formula & case & theory & remark & site-to-site standard deviation of the formation energy in charge state -1 [eV] \\
\hline
interstitial Cl in amorphous InGaZnO4 (cooled at 270 K/ps) & Fermi level at the conduction band minimum, against ½Cl2 & DD-PBE0 & a learned potential made the glass; not checked against measurements & 0.39 \\